r2SCAN gives thiospinel CuS4V2 a magnetic moment of 0.43 μB/atom.

r2SCAN gives FeNdSi [P4/nmm] a bulk modulus of 78 GPa.

r²SCAN+U+rVV10 gives Cl8Fe2KPb [P1] a magnetic moment of 0.00 μB/atom.

r²SCAN+U predicts that CaF5W [C2/c] has a distance to the next valence band of its spin of 0.24 eV.